Computed values

1. amorphous Si40O40N18C10H14 cell representing SiOCN with 11 at.% H, reaction Si-C + HCl → Si-Cl + H-C of one molecule with one Si-C bond, at one 1.98 Å Si–C linkage selected for a low-energy saddle point, target Si bonded to 3 O and 1 C, leaving C to 2 H and 2 Si, with Si–C–X angles of 101°, 102° and 140°: r2SCAN+rVV10 (remark: barely checked against measurements; the glass is a bond-switching model; probably about 0.2 eV too low, to judge by coupled cluster on molecules; a higher saddle may lie on the way) activation barrier (from the molecule's lowest state beside the bond) 0.54 eV
2. gas-phase oxidative addition of CH3CH2I to Pt(CH3)2(CO) to form Pt(C2H5)(CH3)2I(CO): ωB97X-D3(BJ) (remark: the path may end in a higher isomer of the product) C-I distance (broken bond, in the product) 4.23 Å, C-I Mayer bond order (broken bond, in the product) 0.05, Pt-C distance (new bond in the product) 2.06 Å, Pt-C Mayer bond order (new bond in the product) 0.85, Pt-I distance (new bond in the product) 2.64 Å, Pt-I Mayer bond order (new bond in the product) 0.71
3. reaction Mo(CH3C(O)CC(CH3)O)(acac)* → Mo(acac)* + CH3C(O)CC(CH3)O* on Mo(110) precovered with 11.4 O per nm², 1.75 nm² cell, acac: acetylacetonate: optB88-vdW//rev-vdW-DF2 (remark: the same calculation in rev-vdW-DF2 missed its lab check on clean surfaces' barriers; the layer has a lower arrangement that the search missed; the layer rearranges into a higher form than its reference, and a lower one may exist; the barrier may be too low, as DFT didn't follow the whole path; the clean surface was searched harder than the layer; the clean surface's cell may differ in width) energy of the transition state less that on the clean surface, both relative to the gas 3.31 eV
4. zinc-blende CdTe in F-43m, Bi on Te's site: r2SCAN+rVV10 (remark: the spin is unsure) unpaired electrons (charge 0) 1, unpaired electrons (charge -1) 0.0
5. HfSiO4 (amorphous), reaction Hf-O + H2S → Hf-SH + H-O of one molecule with one Hf-O bond, product, typical 2.07 Å bond, attacked Hf [6 O], leaving O [1 Si, 2 Hf, 100° and 141° to the bond]: r2SCAN+rVV10 (remark: a learned potential made the glass; other bonds change too; the attacked bond doesn't fully break) Bader charge of the attacked Hf 2.61 e, Bader charge of the leaving O -1.39 e, Bader charge of the molecule's S -0.54 e, Bader charge of the transferred H 0.65 e
6. amorphous In-Ga-Zn oxide (In:Ga:Zn = 2:1:3), Ga atom (bonded to 5 O; 2.44 Å from the defect) at an O vacancy (charge +2; the missing O was bonded to 2 Ga and 2 Zn; nearest metals Ga at 1.9 Å, Zn at 2.4 Å, Ga at 2.4 Å, Zn at 2.5 Å and Zn at 3.6 Å): r2SCAN (remark: such values missed their lab check; a learned potential made the glass; includes a lasting rearrangement of the glass) quadrupole coupling C_Q of ⁷¹Ga -19.9 MHz, field-gradient asymmetry η 0.70
7. clean Ta(110), N atom (in H3N2; bonded to H and N, and to 2 Ta of the surface) of the adsorbed product of the step N2H4 → NHNH2* + H* (N2H4 dissociates at a bond to H), surface concentration Γ = 0.81 nm⁻²: r2SCAN ΔSCF on r2SCAN+rVV10 geometries (remark: not checked against measurements; the product may have lower forms) core-level N 1s binding-energy shift (relative to N bonded to 2 H and N in gaseous N2H4, after adding the adsorbate-free surface's work function) -1.85 eV, initial-state part of the N 1s shift (relative to N bonded to 2 H and N in gaseous N2H4, after adding the adsorbate-free surface's work function) 2.10 eV, final-state (screening) part of the N 1s shift (relative to N bonded to 2 H and N in gaseous N2H4, after adding the adsorbate-free surface's work function) -3.95 eV
8. bare monoclinic ZrO2(-111), reaction TiCl3* → TiCl2* + Cl* (further dissociation; following TiCl4 → TiCl3* + Cl*; the grafted Ti is bonded to two O of the surface), 1.33 nm² cell: r2SCAN+rVV10 Ti-Cl distance at the transition state (a bond that the reaction breaks) 2.51 Å, lower bound on the transition state's imaginary frequency 38 cm-1
9. gaseous ZrCpMe3, name: (cyclopentadienyl)trimethylzirconium: binary-encounter-Bethe (BEB) theory on G0W0 levels//ωB97X-D3(BJ) (remark: not checked against measurements) total electron-impact ionization cross section at 10 eV 0.573 Å², total electron-impact ionization cross section at 12 eV 2.20 Å², total electron-impact ionization cross section at 15 eV 5.49 Å², total electron-impact ionization cross section at 20 eV 11.7 Å², total electron-impact ionization cross section at 30 eV 20.2 Å², total electron-impact ionization cross section at 50 eV 26.6 Å²
10. atomic N adsorbed on bare tetragonal SrTiO3(001), SrO-ended, at an adsorbate coverage of 0.83 per square nanometre: RPBE-D3//r2SCAN+rVV10 (remark: not checked against measurements; the real surface's reconstruction is left out; a bond of the surface opens) adsorption energy (negative if bound) -2.46 eV, adsorption energy (against half a free N2 molecule) 2.60 eV
11. amorphous gallium zinc oxide with an atomic Ga:Zn ratio of 5:1, Ga atom (bonded to 4 O; 3.84 Å from the defect) at interstitial H (charge -1; as H on metal; nearest metals Ga at 1.6 Å, Ga at 2.1 Å, Ga at 2.5 Å, Ga at 3.0 Å and Ga at 3.7 Å): LAK on r2SCAN geometries (remark: such values missed their lab check; a learned potential made the glass; usually not the lowest form at this charge; includes a lasting rearrangement of the glass) quadrupole coupling C_Q of ⁷¹Ga 8.2 MHz
12. amorphous InGaZnO4, In atom (with a share of the trapped electrons; neighbours O at 2.10, 2.21, 2.34 and 2.41 Å; nearest metal In at 2.98 Å; 2.09 Å from the defect) at an O vacancy with one H 4.1 Å away (charge -1; as H on metal; the missing O was bonded to 2 Ga and 1 Zn; the metals nearest to the vacant site are In at 2.0 Å, In at 2.1 Å, In at 2.4 Å, Ga at 2.8 Å and Ga at 3.5 Å): LAK on r2SCAN geometries (remark: such values missed their lab check, which had only other elements; a learned potential made the glass; it may ionize in a larger cell; metals trap two of the electrons, and in HSE06 such forms are almost never as stable as charge +1; the sign means little, as η is near 1) quadrupole coupling C_Q of ¹¹⁵In 396 MHz, field-gradient asymmetry η 0.98
13. wurtzite ZnO in P63mc, Rh on Zn's site, charge +1, spin 1, about C3v symmetry, nucleus: Zn with 4 O at 1.94 to 2.01 Å, 2.99 Å from the atom with the most spin, mean of 3 alike: DD-PBE0 on HSE06 geometries quadrupole coupling eQVzz/h of ⁶⁷Zn 20.7 MHz, net spin on the atom (in its Voronoi cell) -0.001 electrons
14. amorphous In-Zn oxide (In:Zn = 2:1), In atom (bonded to 6 O; 3.71 Å from the defect) at interstitial H (charge +1; as a hydroxyl; nearest metals Zn at 2.4 Å, In at 2.8 Å, In at 2.8 Å, In at 2.9 Å and In at 3.2 Å): r2SCAN (remark: not checked against measurements; a learned potential made the glass; without the cell's charged background, about 0.2 eV higher per unit of positive charge; with the core hole its sign may differ) initial-state In 1s binding-energy shift (relative to its element's mean in the defect-free film) 0.35 eV, initial-state In 1s binding-energy shift (relative to the same atom without the defect) 0.01 eV
15. complex formation equilibrium C6H5N3 + [Co(C6H5N3)(H2O)5]²⁺ ⇌ [Co(C6H5N3)2(H2O)4]²⁺ + H2O in aqueous medium, ligand, in any protonation state: benzotriazole: PBE0-D3(BJ)/SMD//B3LYP-D4 with 12 explicit outer waters (remark: the same calculation in ωB97M-V/SMD missed its lab check; the method's mean absolute error on like measurements is 3.3 log units) log10 of the binding constant at 25 °C 2.8
16. monoclinic hafnium oxide, O vacancy defect complexed with an O vacancy defect, first O site 4-coordinate by Hf, mean 2.20 Å, second O site 3-coordinate by Hf, mean 2.08 Å, spin-only moments 1 μB (charge +1) and 0 μB (charge 0): HISS (remark: such values missed their lab check) emission width at 0 K (electron capture at charge +1) 0.44 eV